First-principles data

r2SCAN run on CoSi2 (Fm-3m), Ir_Co (remark: not checked against measurements) finished: dissolution energy of Ir with elemental bulk Ir and Co as reference states = -0.16 eV
r2SCAN+rVV10 on rescaled r2SCAN geometries run on NbN (P-6m2), C bound to the Nb vacancy, C coordinated to 1 N, host N displaced off-site, vacancy formation energy included, C referenced to diamond and removed Nb to elemental Nb (remark: not checked against measurements) finished: energy of solution ΔE_sol (ZPE not included) = 6.88 eV
rev-vdW-DF2 on r2SCAN+rVV10 geometries run on silicon-rich hydrogenated amorphous silicon nitride (SiN:H) with 13% H (modelled as Si52N56H16), one HF molecule, at one cell's lowest site, centred 2.32 Å from the nearest atom of the undisturbed glass, closest contact H to N 1.67 Å (remark: not checked against measurements; the glass is a bond-switching model; for the intact gas, which may also react with the glass) finished: gas insertion energy E_ins (w.r.t. the free gas, negative for binding) = -0.67 eV
PBEsol on r2SCAN geometries run on interstitial Mn in a-SiCN:H with 39 at.% H, charge state +2, EF at midgap, averaged over the lowest-energy site of each cell (remark: not checked against measurements; the glass is a bond-switching model; the glass settled further in some cells) finished: E_sol (ref. bulk Mn) = 3.58 eV, solution energy relative to a free Mn atom = -0.97 eV
r2SCAN+rVV10 on rescaled r2SCAN geometries run on Ta (Im-3m), bound vacancy–phosphorus pair, P coordination: 14 Ta, incl. E_f(vacancy), P source: P2 gas (remark: not checked against measurements) finished: energy of solution ΔE_sol (ZPE not included) = -1.75 eV, E_sol incl. r2SCAN ZPE = -1.75 eV
optB86b-vdW on r2SCAN geometries run on IrSi (Pnma), Re_i (remark: not checked against measurements) finished: solution energy of Re relative to bulk Re = 2.77 eV
r2SCAN+rVV10 run on non-crystalline La2Si2O7, one He atom, at the minimum-energy site of one simulation cell, centre 2.72 Å from the closest atom of the guest-free glass, closest contact He···O = 2.74 Å (remark: not checked against measurements; a learned potential made the glass) finished: gas insertion energy E_ins (w.r.t. the free gas, negative for binding) = -0.01 eV, ZPE correction to E_sol = 0.03 eV
RPBE on r2SCAN geometries run on Ti3SiC2 (P63/mmc), Mn_Si (remark: not checked against measurements) finished: dissolution energy of Mn with elemental bulk Mn and Si as reference states = 1.40 eV
PBEsol on r2SCAN geometries run on Ru2Al3 (I4/mmm), Rh on Ru's site, rich limits set by the pure elements or spontaneous vacancies, ignoring other compounds (remark: not checked against measurements) finished: solution energy of Rh under Ru-rich conditions, relative to bulk Rh = -0.83 eV, solution energy of Rh under Al-rich conditions, relative to bulk Rh = -2.51 eV
PBEsol on r2SCAN geometries run on Ta2N (P-31m), Zn_Ta (remark: not checked against measurements) finished: dissolution energy of Zn with elemental bulk Zn and Ta as reference states = 2.38 eV
DD-PBE0 on r2SCAN geometries run on additional indium atom in the amorphous In2O3 matrix, charge state +3, EF at midgap, averaged over the lowest-energy site of each cell (remark: not checked against measurements; a learned potential made the glass; the glass settled further in some cells) finished: solution energy relative to a free In atom = -6.79 eV
RPBE on r2SCAN geometries run on MoN (Pnma), Pd_N (remark: not checked against measurements; the perfect host can distort, which makes this less sure) finished: dissolution energy of Pd with bulk Pd and N2 as reference states = 5.11 eV
r2SCAN run on CuAl2 (I4/mcm), Sc_Cu, chemical-potential range limited by precipitation of the pure elements or by vacancies forming spontaneously, without other compounds as competing phases (remark: not checked against measurements) finished: solution energy of Sc under Cu-rich conditions, relative to bulk Sc = 1.70 eV, solution energy of Sc under Al-rich conditions, relative to bulk Sc = 1.22 eV
HSE06 on r2SCAN geometries run on an extra Au atom in fluorosilicate glass (SiOF) with 7% F, charge +2, Fermi level at mid-gap, mean over cells' lowest sites (remark: not checked against measurements; the glass is a bond-switching model) finished: solution energy relative to a free Au atom = 3.91 eV
rev-vdW-DF2 on r2SCAN+rVV10 geometries run on non-crystalline GeO2, one He atom, at the minimum-energy site of one simulation cell, centre 3.09 Å from the closest atom of the guest-free glass, closest contact He···O = 3.08 Å (remark: not checked against measurements; a learned potential made the glass) finished: gas insertion energy E_ins (w.r.t. the free gas, negative for binding) = -0.05 eV
PBEsol on r2SCAN geometries run on Mo2C (Pbcn), Os_Mo (remark: not checked against measurements) finished: dissolution energy of Os with elemental bulk Os and Mo as reference states = 1.19 eV
r2SCAN run on sp²-bonded a-BN with one extra Co atom, charge state -1, EF at midgap, averaged over the lowest-energy site of each cell (remark: not checked against measurements; the glass is a bond-switching model; the guest binds to a flaw of the glass in some cells; the glass settled further in some cells) finished: E_sol (ref. bulk Co) = 0.83 eV, solution energy relative to a free Co atom = -3.79 eV
r2SCAN+rVV10 run on non-crystalline TiSi2O6, one H2O molecule, at the minimum-energy site of one simulation cell, centre 2.28 Å from the closest atom of the guest-free glass, closest contact H···O = 1.63 Å (remark: not checked against measurements; a learned potential made the glass; bonds of the glass change) finished: gas insertion energy E_ins (w.r.t. the free gas, negative for binding) = -1.43 eV, ZPE correction to E_sol = 0.13 eV
PBEsol on r2SCAN geometries run on an extra Co atom in densified amorphous SiO2, charge +1, Fermi level at mid-gap, mean over cells' lowest sites (remark: not checked against measurements; the glass is a bond-switching model) finished: E_sol (ref. bulk Co) = 3.39 eV, solution energy relative to a free Co atom = -2.43 eV
optB86b-vdW on r2SCAN geometries run on AuAl2 (Fm-3m), In_Au (remark: not checked against measurements) finished: dissolution energy of In with elemental bulk In and Au as reference states = 2.29 eV
PBEsol on rescaled r2SCAN geometries run on TiSi (Pnma), Ar_i, favoured position for Ar, neighbours 3 Ti and 1 Si, strong Si relaxation off the ideal lattice, isolated Ar atom as reference (remark: not checked against measurements; the small cell strains the interstitial, raising its energy) finished: energy of solution ΔE_sol (ZPE not included) = 9.81 eV, E_sol incl. r2SCAN ZPE = 9.86 eV
PBEsol on r2SCAN geometries run on additional hafnium atom in the amorphous Ni55W45 matrix, geometry-optimized from the largest cavities, site average (remark: not checked against measurements; a learned potential made the glass) finished: E_sol (ref. bulk Hf) = -0.39 eV, transition-state solution energy for the easiest hop, relative to bulk hafnium = 2.45 eV
r2SCAN+rVV10 on rescaled r2SCAN geometries run on Ni2Al3 (P-3m1), F bound to the Al vacancy, F–vacancy complex on the most favourable inequivalent Al site, 2-fold Al coordination, with one Ni displaced from its own site into an Al site, with vacancy formation, F drawn from HF giving off H2, Al reservoir the pure element (remark: not checked against measurements) finished: energy of solution ΔE_sol (ZPE not included) = 2.65 eV, E_sol incl. r2SCAN ZPE = 2.59 eV
optB86b-vdW on r2SCAN geometries run on MoSi2 (I4/mmm), Be_i (remark: not checked against measurements; may not be converged with the cell's size) finished: solution energy of Be relative to bulk Be = 1.92 eV
RPBE on r2SCAN geometries run on IrO2 (P42/mnm), Ga on Ir's site (remark: not checked against measurements) finished: dissolution energy of Ga with elemental bulk Ga and Ir as reference states = -2.59 eV
r2SCAN+rVV10 on r2SCAN geometries run on Sb dissolved interstitially in a-Si:H with 10% H, charge state -1, EF at midgap, averaged over the lowest-energy site of each cell (remark: not checked against measurements; a learned potential made the glass; the glass settled further in some cells) finished: E_sol (ref. bulk Sb) = -0.16 eV, solution energy relative to a free Sb atom = -2.95 eV
r2SCAN run on Ti5Si3 (P63/mcm), Fe_Si, chemical-potential range limited by precipitation of the pure elements or by vacancies forming spontaneously, without other compounds as competing phases (remark: not checked against measurements) finished: solution energy of Fe under Ti-rich conditions, relative to bulk Fe = 0.45 eV, solution energy of Fe under Si-rich conditions, relative to bulk Fe = 2.62 eV
r2SCAN run on an extra Ge atom in amorphous Ru50Ti50, relaxed from the largest voids, mean over sites (remark: not checked against measurements; a learned potential made the glass) finished: E_sol (ref. bulk Ge) = -0.53 eV, transition-state solution energy for the easiest hop, relative to bulk germanium = 0.50 eV
r2SCAN run on TiAl3 (I4/mmm), S_i, ground-state configuration, S adjacent to 2 Ti and 4 Al, S2 gas as the S reservoir (remark: not checked against measurements) finished: energy of solution ΔE_sol (ZPE not included) = 1.41 eV, dissolution energy including zero-point vibrational energy = 1.45 eV
PBEsol on r2SCAN geometries run on Ta5N6 (P63/mcm), Mn on N's site (remark: not checked against measurements; a structure wasn't relaxed in its final electronic state; the lone guest isn't fully relaxed) finished: dissolution energy of Mn with bulk Mn and N2 as reference states = 4.00 eV
r2SCAN run on ZrN (Fm-3m), Sb on N's site, rich limits set by the pure elements or spontaneous vacancies, ignoring other compounds (remark: not checked against measurements) finished: solution energy of Sb under Zr-rich conditions, relative to bulk Sb = 6.07 eV, solution energy of Sb under N-rich conditions, relative to bulk Sb = 8.29 eV
DD-PBE0 on r2SCAN geometries run on additional tungsten atom in the amorphous GeSe matrix, charge state +6, EF at midgap, averaged over the lowest-energy site of each cell (remark: not checked against measurements; a learned potential made the glass; an electronic state is unsure) finished: solution energy relative to a free W atom = -3.99 eV